Calculated properties

At the DFT (r2SCAN) level, Cr on C's site in 3C-SiC (space group F-43m) (charge +1, 3 unpaired electrons, Cr relaxed off the site, like an interstitial beside a vacancy) shows a smallest eigenvalue of the on-site force-constant matrix of Cr of 13.4 eV/Å², an intermediate principal value of the onsite force-constant tensor Φ_ii of the chromium atom of 27.6 eV/Å² and a maximum principal value of the onsite force-constant tensor Φ_ii of the chromium atom of 27.6 eV/Å².
According to DFT (r2SCAN), a Cr-on-Ga substitution (Cr_Ga) in wurtzite gallium nitride (+1 charge state with 2 unpaired e⁻) has a smallest eigenvalue of the on-site force-constant matrix of Cr of 22.1 eV/Å², an intermediate principal value of the onsite force-constant tensor Φ_ii of the chromium atom of 24.1 eV/Å² and a maximum principal value of the onsite force-constant tensor Φ_ii of the chromium atom of 24.1 eV/Å².
At the DFT (PBEsol) level, a Cr-on-Ge substitution (Cr_Ge) in zinc-blende Ge0.5Si0.5 (space group F-43m) (ordered host lattice, charge-neutral defect, N↑ − N↓ = 2) (remark: from a small supercell, whose images affect the defect strongly) shows a diagonal element of the isotropic on-site force-constant matrix of Cr of 11.2 eV/Å².
According to DFT (r2SCAN), a Cr-on-Al substitution (Cr_Al) in w-aluminum nitride (+1 charge state with 2 unpaired e⁻) has a smallest eigenvalue of the on-site force-constant matrix of Cr of 21.5 eV/Å², an intermediate principal value of the onsite force-constant tensor Φ_ii of the chromium atom of 26.8 eV/Å² and a maximum principal value of the onsite force-constant tensor Φ_ii of the chromium atom of 26.8 eV/Å².
According to DFT (PBEsol), Cr at an interstitial site (Cr_i) in zinc-blende boron phosphide (neutral charge state) (remark: from a small supercell, whose images affect the defect strongly) has a diagonal element of the isotropic on-site force-constant matrix of Cr of 25.4 eV/Å².
According to DFT (PBEsol), a substitutional Cr atom (Cr_C) in diamond (carbon) (charge-neutral, N↑ − N↓ = 2) (remark: from a small supercell, whose images affect the defect strongly) has a diagonal element of the isotropic on-site force-constant matrix of Cr of 36.4 eV/Å².